Simulation summary

[GGA-PBE] magnesium zinc oxide (Mg3ZnO4) in Pm-3m, #221, zinc-site silver (Ag_Zn), 1 in every 4 substituted (remark: doubtful): M_tot per cell = 0.408 μ_B, maximum spin magnetic moment on a single atom = 0.137 μ_B
[r²SCAN] NiAs-type titanium arsenide, titanium-site chromium (Cr_Ti), -0.8% (0001) epitaxial strain, dopant fraction 1/18 (remark: doubtful): M_tot per cell = 2.34 μ_B
[optB88-vdW] BN in P-6m2, C substituting for N (site 1 of 2), 1 in 24: M_tot per cell = 1 μ_B, maximum spin magnetic moment on a single atom = 0.278 μ_B
[HSE] Mg2SnZn3S3Se3 in P31m, #157, selenium-site arsenic (As_Se), 1 in every 9 substituted (remark: doubtful): M_tot per cell = 1 μ_B
[GGA-PBE] rutile (titania), titanium-site tantalum (Ta_Ti), 1 in every 8 substituted (remark: doubtful): M_tot per cell = 0.004 μ_B, maximum spin magnetic moment on a single atom = 0.001 μ_B
[r²SCAN] InSbSe2Te, Sn substituting for Sb in a sheet, 25% Sn (remark: doubtful): M_tot per cell = 0.409 μ_B, maximum spin magnetic moment on a single atom = 0.037 μ_B
[GGA-PBE] calcite-type GaBO3 in R-3c, neutral Ga vacancy, 40-atom cell: M_tot per cell = 3 μ_B, maximum spin magnetic moment on a single atom = 0.268 μ_B
[GGA-PBE] IGZO in R3m, #160, gallium-site titanium (Ti_Ga), 1 in every 4 substituted (remark: doubtful): M_tot per cell = 0.087 μ_B, maximum spin magnetic moment on a single atom = 0.054 μ_B
[PW91] intermetallic CoCuAl2 in P4/mmm, #123, neutral antisite copper on the cobalt sublattice (Cu_Co), 32-atom supercell (remark: doubtful): M_tot per cell = 0.919 μ_B
[LDA] willemite-II silicon nitride, neutral antisite silicon on the nitrogen sublattice (Si_N), 28-atom supercell: M_tot per cell = 0.999 μ_B, maximum spin magnetic moment on a single atom = 0.169 μ_B
[GGA-PBE] Ge3Si3N8 in P-6, #174, silicon-site aluminum (Al_Si), 1 in every 6 substituted (remark: doubtful: the moment doesn't fit the electron count, so bands are partly filled on this k-mesh): M_tot per cell = 0.851 μ_B, maximum spin magnetic moment on a single atom = 0.160 μ_B
[GGA-PBEsol] Y2TaNbO8 in C2, neutral Y vacancy (site 1 of 2), 24-atom cell (remark: doubtful): M_tot per cell = 3 μ_B, maximum spin magnetic moment on a single atom = 0.524 μ_B